Computed values

Nb3As3I2Br [Cm]; r²SCAN (remark: doubtful: it includes the strain energy of another functional's geometry); formation enthalpy: -0.41 eV/atom
InSbSe3 [#160]; PBE+D3(BJ); formation enthalpy: -0.39 eV/atom